First-principles data

PBEsol+DMFT run on Ba3NiRu2Ir3Sb6 (F222) finished: calculated band gap Eg = 0.0 eV
HSE run on Ti2VSn (P4/mmm), (110) surface, 11.7 Å film finished: calculated band gap Eg = 0.0 eV
r²SCAN+SOC run on Zr3Ir2RhAl3 (P-62m), (10-10) surface, 12.2 Å film finished: calculated band gap Eg = 0.0 eV
GGA-PBEsol run on InZnPt, (110) thin film, about 11 Å thick, with Ga for the outermost In finished: calculated band gap Eg = 0.0 eV